[r²SCAN] orthorhombic Pt3Pd13 (Amm2, no. 38), substitutional Zn on the Pd site (Zn(Pd)) (site 2 of 7), 1 in 26: substitutional energy = -1.54 eV
[rev-vdW-DF2] orthorhombic BaScCuSe3 (Cmcm, no. 63), substitutional Cl on the Se site (Cl(Se)) (4-fold site), 1 in 18 (remark: doubtful: it includes the strain energy of another functional's geometry): substitutional energy = 0.04 eV
[GGA-PBEsol] orthorhombic Ta2Nb10Sn3As (Pmmm, no. 47), substitutional Mg on the Sn site (Mg(Sn)) (next to 10 Nb and 2 Ta), 1 in 6: substitutional energy = 2.02 eV
[MACE-MPA-0 (machine-learned potential)] Ga3AlP2As2 (P-4m2), Zn substituting for Al, 1 in 4: substitutional energy = 0.71 eV
[r²SCAN] orthorhombic RbH3O2 (Cmc21, no. 36), substitutional Na on the Rb site (Na(Rb)), 1 in 6: substitutional energy = 0.48 eV
[SG4] CaMgY2 (P4mm), Zr substituting for Ca, 1 in 8: substitutional energy = 0.79 eV
[WC] tetragonal CuHg2GaTe4 (I-42m, no. 121), substitutional Pb on the Cu site (Pb(Cu)), 1 in 4 (remark: doubtful): substitutional energy = 0.68 eV
[GGA-PBEsol] famatinite-type Cu3SbSe4, substitutional Bi on the Sb site (Bi(Sb)), 1 in 4: substitutional energy = 0.02 eV
[DFT-LDA] wurtz-stannite Cu2HgSiSe4, substitutional Tl on the Hg site (Tl(Hg)), 1 in 4 (remark: doubtful: it includes the strain energy of another functional's geometry): substitutional energy = 0.44 eV
[r2SCAN+rVV10] hexagonal-diamond Ge (P63/mmc, no. 194), B at a substitutional site (B(Ge)), 1 in 48 (remark: doubtful): substitutional energy = 0.69 eV
[DFT-LDA] hexagonal Sr2NiZn2P3 (P63/mmc, no. 194), substitutional Zr on the Sr site (Zr(Sr)), 1 in 12 (remark: doubtful: it includes the strain energy of another functional's geometry): substitutional energy = 0.27 eV
[r²SCAN] fct CoPt, substitutional Hf on the Co site (Hf(Co)), 1 in 16: substitutional energy = -2.61 eV
[HSE] triclinic In2Ga5Sb7 (P1, no. 1), substitutional S on the Sb site (S(Sb)) (site 5 of 7), 1 in 14 (remark: doubtful): substitutional energy = 0.42 eV
[HSE] monoclinic Ge4S2SeTe (Cc, no. 9), substitutional I on the Te site (I(Te)), 1 in 4 (remark: doubtful: it includes the strain energy of another functional's geometry): substitutional energy = 0.94 eV
[r2SCAN-L] Ag3PS4 (Pmn21), Bi substituting for Ag (site 1 of 2), 1 in 12 (remark: doubtful: it includes the strain energy of another functional's geometry): substitutional energy = 0.65 eV
[HSE] monoclinic BaSrGe3 (C2/c, no. 15), substitutional Al on the Ge site (Al(Ge)) (site 2 of 3), 1 in 18: substitutional energy = -0.33 eV